| Compound | Case | Functional | Remark | Ru 3d5/2 binding energy (referenced to the Fermi level, calibrated to one measured line) [eV] | Ru 3d5/2 CLS relative to the substrate component [eV] |
|---|---|---|---|---|---|
| Ru(0001) surface with a monolayer of hydrogen adsorbed at fcc hollow sites | surface Ru atom (bonded to 2 H and 9 Ru; level with the adsorbate-free surface's top heavy atom) beside reacted CF (turned into CHF (with H from the slab, on Ru)), surface coverage 0.99 nm⁻² | PBEsol ΔSCF on r2SCAN+rVV10 geometries | its lab check passed, but had no case like this; other products may be lower | 279.82 | -0.18 |